RPBE//rev-vdW-DF2 run on C2 adsorbed on Rh(111) (remark: the same calculation in rev-vdW-DF2 missed its lab check) finished: formation energy (reference species: CH₄(g), H₂(g)) = 4.17 eV
DFT-r2SCAN run on quartz (silica) (space group P3₂21, #154), complex of a C-on-Si substitution and a Si vacancy defect, charge 0, C1 symmetry, local vibrational mode: the 3rd highest of 5, in a phonon gap (remark: its lab check passed, but had no case like this; may depend on the cell's size and k-points) finished: harmonic ¹⁶O → ¹⁸O isotope shift for the defect O atom = -2.1 cm-1